Computed values

When a Fm-3m copper(110)/P21/c arsenic triselenide (010) stack is calculated with r2SCAN+rVV10, the shortest nearest-neighbor distance across the interface is 2.30 Å and the interfacial dipole energy is -0.726 eV.
We ran r2SCAN+rVV10 on Pnnm CaCl2(010) on P63/mmc BN(0001) and found that its interface separation energy is 0.165 J m-2, its shortest nearest-neighbor distance across the interface is 3.38 Å and its interfacial dipole energy is 0.249 eV.
When the β-AlGaO3/β-Al0.75In0.5Ga0.75O3 heterojunction, pseudomorphic on β-Ga2O3(001) is calculated with a dielectric-dependent hybrid with spin–orbit coupling (remark: this method failed a lab check: barrier for holes), the valence-band edge of the first layer above that of the second layer is -0.241 eV.
We ran r2SCAN+rVV10 on 1L-MgAl2Se4/1L-WTeS and found that its binding energy between the layers is 14.5 meV/Å², its interlayer distance is 3.49 Å and its interface dipole potential step is -0.106 eV.
We ran r2SCAN+rVV10 on P42/mnm RuIn3(101) on Fd-3m Ge(110) and found that its interface separation energy is 2.09 J m-2, its shortest nearest-neighbor distance across the interface is 2.51 Å and its interfacial dipole energy is -0.271 eV.
When a Pm-3m BaNbO3(100)/Pm-3m BaMoO3(100) stack, lattice match 3 is calculated with r2SCAN+rVV10, the interface separation energy is 2.15 J m-2, the shortest nearest-neighbor distance across the interface is 2.09 Å and the ΔΦ (film relative to the substrate) is -0.935 eV.
We ran r2SCAN+rVV10 on Fm-3m Ag(100) on R-3m TlErS2(0001), fit 2 and found that its shortest nearest-neighbor distance across the interface is 2.83 Å and its interfacial dipole energy is 0.795 eV.
We ran r2SCAN+rVV10 on an I41/amd tin(100)/Fm-3m thorium(110) stack, lattice match 4 and found that its interface separation energy is 2.37 J m-2, its shortest nearest-neighbor distance across the interface is 3.21 Å and its ΔΦ (film relative to the substrate) is 0.891 eV.
When Fm-3m Ag(100) on Pnma SrSnO3(010) is calculated with r2SCAN+rVV10 (remark: this method failed a lab check: work of separation), the interface separation energy is 1.28 J m-2.
We ran r2SCAN+rVV10 with HSE06 band edges on Pa-3 PdAs2(100) on I-42m Ag2ZnSnS4(001) (remark: this method failed a lab check: a barrier's change between two metals on one substrate) and found that its electron injection barrier is 0.854 eV and its hole injection barrier is 0.471 eV.
When a P4/mmm titanium aluminide (101)/Pm-3m Ca3SnO(110) stack is calculated with r2SCAN+rVV10 (remark: this method failed a lab check: work of separation), the interface separation energy is 1.24 J m-2.
When the Fm-3m copper(110)/R-3m LaCuO2(01-12) interface is calculated with r2SCAN+rVV10 with HSE06 band edges (remark: this method failed a lab check: a barrier's change between two metals on one substrate), the electron injection barrier is 1.65 eV and the hole injection barrier is 2.17 eV.
We ran r2SCAN+rVV10 on a Pm-3m nickel monoaluminide (110)/P43212 zinc diphosphide (001) stack and found that its shortest nearest-neighbor distance across the interface is 2.20 Å and its interfacial dipole energy is 0.634 eV.
When the Fm-3m copper(100)/Pm-3m cesium lead bromide (100) interface is calculated with r2SCAN+rVV10 with HSE06 band edges (remark: this method failed a lab check: a barrier's change between two metals on one substrate), the hole injection barrier is 0.716 eV.
We ran r2SCAN+rVV10 with HSE06 band edges on arsenene on HgI2 and found that its conduction-band edge of the top layer above that of the bottom layer is 0.281 eV.
We ran r2SCAN+rVV10 on antimony(0001) in contact with hafnium nitride (001) and found that its work of interfacial separation per unit area is 1.23 J m-2, its Wad (capped at 2γ_metal) is 0.601 J m-2, its θc is 0 ° and its interfacial distance is 2.81 Å.
When Fm-3m Ag(100) on Fm-3m ScN(100) is calculated with r2SCAN+rVV10 with HSE06 band edges (remark: this method failed a lab check: a barrier's change between two metals on one substrate), the electron injection barrier is -0.0270 eV and the hole injection barrier is 0.950 eV.
When a R-3m LiPb(01-12)/Pm-3m potassium zinc fluoride (110) stack is calculated with r2SCAN+rVV10, the shortest nearest-neighbor distance across the interface is 1.74 Å and the interfacial dipole energy is 0.222 eV.
We ran r2SCAN on rhombohedral Sr2Hf7O16 (R-3) and found that its r2SCAN high-frequency relative permittivity is 4.23.
We ran r2SCAN+rVV10 on a P42/mnm molybdenum dioxide (100)/R-3m thallium antimony telluride (11-20) stack (remark: this method failed a lab check: work of separation) and found that its interface separation energy is 0.364 J m-2.
We ran r2SCAN+rVV10 with HSE06 band edges on the Fm-3m silver(111)/Pnma strontium carbonate (001) interface, lattice match 2 (remark: this method failed a lab check: a barrier's change between two metals on one substrate) and found that its electron injection barrier is 3.70 eV and its hole injection barrier is 2.70 eV.
When a Pna21 lithium triborate (100)/F-43m cadmium sulfide (110) stack is calculated with r2SCAN+rVV10, the interface separation energy is 0.490 J m-2, the shortest nearest-neighbor distance across the interface is 2.27 Å and the interfacial dipole energy is -2.88 eV.
When monolayer WSi2N4 in contact with palladium ditelluride is calculated with r2SCAN+rVV10 with HSE06 band edges (remark: this method failed a lab check: a barrier's change between two contacts, against spectra), the electron injection barrier is 1.72 eV and the hole injection barrier is 0.972 eV.
We ran r2SCAN on TlZr/a-SiO2 (remark: a learned potential made the glass) and found that its gate electrode EWF is 3.90 eV, its separated-electrode WF is 3.88 eV and its work of separation with slabs frozen at the interface geometry is 0.333 J m-2.
When copper(001) in contact with lithium gallate (010) is calculated with r2SCAN+rVV10, the interfacial distance is 1.83 Å.
We ran r2SCAN+rVV10 on P63/mmc Na3P(0001) on P63/mmc MoSe2(0001) and found that its interface separation energy is 0.393 J m-2, its shortest nearest-neighbor distance across the interface is 2.98 Å and its interfacial dipole energy is -1.53 eV.
When Fm-3m argon(100) on top of P63/m silicon nitride (10-10), lattice match 2 is calculated with r2SCAN+rVV10 with HSE06 band edges, the valence-band edge of the film above that of the substrate is -3.63 eV and the conduction-band edge of the film above that of the substrate is 0.989 eV.
When the (1 1 -1) monoclinic Ti5N2 surface (C2/c) is calculated with r2SCAN, the E_surf is 2.40 J m-2.
When an Im-3m iron(110)/F-43m aluminum phosphide (110) stack is calculated with r2SCAN+rVV10, the shortest nearest-neighbor distance across the interface is 2.31 Å and the interfacial dipole energy is 0.595 eV.
We ran r2SCAN+rVV10 on a Pnma platinum monogermanide (011)/Pnma calcium hydride (001) stack (remark: this method failed a lab check: work of separation) and found that its interface separation energy is 1.40 J m-2.
When a P4/nmm zirconium silicon sulfide (001)/P-3m1 Ge2As2Te5(0001) stack, lattice match 2 is calculated with r2SCAN+rVV10 (remark: this method failed a lab check: work of separation), the interface separation energy is 0.358 J m-2.
When P-6m2 MoC(10-10) on P-3m1 SrZn2As2(10-11) is calculated with r2SCAN+rVV10 with HSE06 band edges (remark: this method failed a lab check: a barrier's change between two metals on one substrate), the electron injection barrier is 0.698 eV and the hole injection barrier is 0.389 eV.